Calculated properties

compound & functional & remark & result \\
\hline
InSb(110) on top of Cu2SnS3(010) & r2SCAN+rVV10 & - & work of separation 0.71 J/m²; shortest distance across 2.51 Å; interface dipole -0.91 eV \\
TiAl(101)/Ti-terminated Ti5Si3(0001) (Mn5Si3 type) & r2SCAN+rVV10 & - & work of separation 3.08 J/m²; work of adhesion (at most twice the metal's surface energy) 3.08 J/m²; contact angle 60 degrees; spacing 1.55 Å \\
P-1 Fe3Al2Si3(001) on R-3m CaGa2As2(11-20) & r2SCAN+rVV10 & - & work of separation 2.13 J/m²; shortest distance across 2.35 Å; interface dipole 0.70 eV \\
CuPd(110)/SnO2(101) (rutile type) & r2SCAN+rVV10 & this method failed a lab check: a work of adhesion's change between two substrates & work of separation 1.81 J/m²; work of adhesion (at most twice the metal's surface energy) 1.81 J/m²; contact angle 94 degrees \\
Fdd2 Sr3P4(010) on I4/mmm Ba4Sb2O(001) & r2SCAN+rVV10 & - & work of separation 0.58 J/m²; shortest distance across 3.12 Å; interface dipole 0.11 eV \\
Ag(111)/TiO2(110) (brookite structure) & r2SCAN+rVV10 & this method failed a lab check: a work of adhesion's change between two substrates & work of separation 0.71 J/m²; work of adhesion (at most twice the metal's surface energy) 0.71 J/m²; contact angle 115 degrees \\
YI3(0001) on top of UO2F2(0001) & r2SCAN+rVV10 & - & work of separation 0.18 J/m²; shortest distance across 3.61 Å; interface dipole -0.13 eV \\
ScNi2(111) on top of Hf2S(0001) & r2SCAN+rVV10 & - & work of separation 4.61 J/m²; shortest distance across 2.42 Å; contact potential 0.22 eV \\
Pm-3m SrTiO3(100) on P4/nmm SnO(001) & r2SCAN+rVV10 & - & work of separation 0.55 J/m²; shortest distance across 3.11 Å; interface dipole 0.86 eV \\
NiSi3P4(100) on top of SnO(001) & r2SCAN+rVV10 & - & work of separation 0.57 J/m²; shortest distance across 2.58 Å; interface dipole 0.86 eV \\
Si2N2O(110) on top of TiO2(110) (P42/mnm) & r2SCAN+rVV10 & - & work of separation 1.47 J/m²; shortest distance across 1.65 Å; interface dipole 1.11 eV \\
YIr2(111) on top of Re(0001) & r2SCAN+rVV10 & - & work of separation 4.15 J/m²; shortest distance across 2.62 Å; contact potential -1.27 eV \\
MoP(10-11) on top of ScF3(110) & r2SCAN+rVV10 & this method failed a lab check: work of separation & work of separation 0.72 J/m² \\
Cmc21 Sr2Nb2O7(010) on Pnnm FeSe2(101) & r2SCAN+rVV10 & - & work of separation 0.38 J/m²; shortest distance across 3.05 Å; interface dipole 0.03 eV \\
PbBr2(100) on top of SrIn2O4(001) & r2SCAN+rVV10 & - & work of separation 1.00 J/m²; shortest distance across 2.18 Å; interface dipole 0.83 eV \\
I-42d CuAlTe2(110) on F-43m CdS(110) & r2SCAN+rVV10 & - & work of separation 1.14 J/m²; shortest distance across 2.25 Å; interface dipole 0.06 eV \\